Computed values

## near-interfacial N-on-O defect (H added) in Al2O3 (amorphous) on In2O3(001) (bixbyite), 7.2 Å away from interface 1, within the bixbyite In2O3
HSE results
remark: one site in one model; not checked against measurements
binding energy (positive if bound) relative to interstitial H 7.3 Å into the bixbyite In2O3 (Fermi level at mid-gap of bixbyite In2O3): -0.03 eV
binding energy (positive if bound) relative to interstitial H 7.3 Å into the bixbyite In2O3 (Fermi level at the CBM of bixbyite In2O3): 1.12 eV